First-principles data

When monoclinic Sc3MoN4 [P2/c] is calculated with Meep, on r2SCAN with the gap of HSE06, the ER of the wire-grid polarizer (WGP) at 193 nm is 32.2 dB and the WGP transmittance at 193 nm is 25 %.
We ran Meep, on r2SCAN on tetragonal Sc2Mg2Zr [I4/mmm] and found that its ER of the wire-grid polarizer (WGP) at 193 nm is 5.8 dB and its WGP transmittance at 193 nm is 24 %.
When cubic dititanium carbide is calculated with Meep, on r2SCAN+rVV10, the ER of the wire-grid polarizer (WGP) at 193 nm is 22.4 dB and the WGP transmittance at 193 nm is 32 %.
We ran Meep, on r2SCAN on ZnMn2Se4 [Fd-3m] and found that its ER of the wire-grid polarizer (WGP) at 193 nm is 23.7 dB and its WGP transmittance at 193 nm is 28 %.
We ran Meep, on r2SCAN+rVV10 on trigonal ScNi2In2 [P-3m1] and found that its ER of the wire-grid polarizer (WGP) at 193 nm is 11.6 dB and its WGP transmittance at 193 nm is 28 %.
We ran Meep, on r2SCAN with the gap of HSE06 on orthorhombic Gd3Si2O8Br [Ima2] and found that its ER of the wire-grid polarizer (WGP) at 193 nm is 1.6 dB and its WGP transmittance at 193 nm is 88 %.
We ran Meep, on r2SCAN on rhombohedral Ta7Cr6 [R-3m] and found that its ER of the wire-grid polarizer (WGP) at 193 nm is 20.4 dB and its WGP transmittance at 193 nm is 35 %.
When corundum-type indium oxide is calculated with Meep, on r2SCAN with the gap of HSE06, the ER of the wire-grid polarizer (WGP) at 193 nm is 13.4 dB and the WGP transmittance at 193 nm is 47 %.
We ran Meep, on r2SCAN on rhombohedral Sr2FePdO6 [R-3] and found that its ER of the wire-grid polarizer (WGP) at 193 nm is 3.0 dB and its WGP transmittance at 193 nm is 33 %.
When ZrAuGa [P-6m2] is calculated with Meep, on r2SCAN, the ER of the wire-grid polarizer (WGP) at 193 nm is 20.5 dB and the WGP transmittance at 193 nm is 33 %.
We ran Meep, on r2SCAN+rVV10 on La5Sb4Te [Immm] and found that its ER of the wire-grid polarizer (WGP) at 193 nm is 17.8 dB and its WGP transmittance at 193 nm is 28 %.
We ran Meep, on r2SCAN on hexagonal Ni3InGe2 [P6/mmm] and found that its ER of the wire-grid polarizer (WGP) at 193 nm is 18.0 dB and its WGP transmittance at 193 nm is 31 %.